Computed values

We ran GGA-PBEsol on vanadium at the Cr position (site 3 of 3) in Rh6MnCr5 [Cmmm] (1 in every 15 substituted) (remark: not the ground state; doubtful) and found that its density of states within about 0.4 eV of the Fermi level is 1.042 states/eV per atom, its spin polarisation near the Fermi level is 15.32 %, its net spin moment of the cell is 2.38 μB and its largest spin moment on one atom is 2.586 μB.

We ran HISS on copper germanide(111) [Pm-3m] (slab thickness = 14.8 Å) (remark: doubtful: it includes the strain energy of another functional's geometry) and found that its surface energy is 1.0 J/m².

When RuW8 [I4/mmm] is calculated with PET-MAD-S 1.6 (machine-learned potential) (remark: without LO-TO splitting), the top optical phonon is 225 cm⁻¹.

We ran HISS on Ta substituting for Rh in NbRh3 [Pm-3m] (8.33% Ta) and found that its density of states within about 0.4 eV of the Fermi level is 0.427 states/eV per atom.

We ran AM05 on La substituting for Sc in K2ScRuO6 [Fm-3m] (1 in 4) (remark: doubtful: it includes the strain energy of another functional's geometry) and found that its substitution energy is 1.6 eV.

We ran GGA-PBEsol on CdZn2Mg3Se3Te3 [Cm] and found that its mean distance from Cd to its 4 nearest neighbours is 2.745 Å and its mean distance from Zn to its 4 nearest neighbours is 2.573 Å.

When HfSnS2Te2 [P3m1] is calculated with N12, the density of states within about 0.4 eV of the Fermi level is 0.256 states/eV per atom.

We ran GGA-PBEsol on Ca substituting for La in LaCuO3 [Ama2] (1 in 8) and found that its net spin moment of the cell is 1 μB and its largest spin moment on one atom is 0.108 μB.

We ran LDA on BiLi2RbCl6(11-20) [R-3] (slab thickness = 13.1 Å) (remark: doubtful: the cells may differ in a second way, such as a distortion that only some of them made, so their differences needn't come from the stated change) and found that its electron affinity is 3.9 eV.

When CuPt7 [Fm-3m] is calculated with GGA-PBEsol, the density of states within about 0.4 eV of the Fermi level is 1.168 states/eV per atom.

When GaAl3Mg2O8 [R-3m] is calculated with SG4, the mean electronic relative permittivity is 3.246, the long-wavelength refractive index (mean over directions) is 1.802 and the birefringence (extraordinary less ordinary index) is 0.035.

When Co2Mn(001) [Cmcm] (slab thickness = 3.9 Å) is calculated with r²SCAN (remark: doubtful), the work function is 4.7 eV.

We ran r²SCAN on InPt9Ti2 [P4/mmm] and found that its volume is 15 Å³ per atom.

We ran HSE06 on a neutral O interstitial in RaB2PbO6 [R-3] (40-atom cell) and found that its computed widest gap near the Fermi level is 1.793 eV, its computed gap between filled and empty levels is 1.642 eV, its net spin moment of the cell is 2 μB and its largest spin moment on one atom is 0.882 μB.

When Ag3Pt4Pd [Amm2] is calculated with GGA-PBEsol, the density of states within about 0.4 eV of the Fermi level is 0.771 states/eV per atom and the energy of mixing from Pt5Ag3 and Pd5Ag3 in the Amm2 structure is -6.421 meV/atom.

We ran r²SCAN on a Pd substitutional (PdW) (12-fold site) in beta-tungsten (1 in every 32 substituted) and found that its substitution energy is 0.4 eV.

We ran r²SCAN on Pt at the Pd position (PtPd) in Zn2Pd2Ca [P4/mbm] (1 in every 12 substituted) and found that its lattice constant a is 7.487 Å, its lattice constant c is 2.956 Å, its mean distance from the doped site to its 12 nearest neighbours is 2.865 Å and its change in volume per atom is -0.089 %.

We ran HSE12s on Ga3NiSr(100) [I4mm] (slab thickness = 6.4 Å) and found that its work function is 3.6 eV.

When Pt3RhSc3 [R-3] is calculated with OFR2, the density of states within about 0.4 eV of the Fermi level is 0.482 states/eV per atom.

We ran GGA-PBEsol on Ta2NbSi2 [P4/mbm] and found that its elastic constant C33 is 310.7 GPa, its elastic constant C44 is 147.2 GPa, its highest zone-centre vibration of the computed cell is 471.1 cm⁻¹, its energy of mixing from Nb3Si2 and Ta3Si2 in the P4/mbm structure is 15.74 meV/atom, its Poisson's ratio (Hill average) is 0.266 and its longitudinal speed of sound in a polycrystal is 5.885 km/s.

When the (0001) surface of Rh3Pt [P63/mmc] (4.4 Å film) is calculated with GGA-PBEsol (remark: doubtful), the density of states within about 0.2 eV of the Fermi level is 1.679 states/eV per atom.

When a two-dimensional structure of VTe2H [R3m] (2-layer) is calculated with HISS, the ionization potential is 5.4 eV.

We ran TPSS on CsClF2(100) [C2/m] (slab thickness = 12.5 Å) and found that its electron affinity is 3.0 eV.

We ran TM on N substituting for O in Al2CO [I-42d] (1 in 8) and found that its substitution energy is 3.9 eV.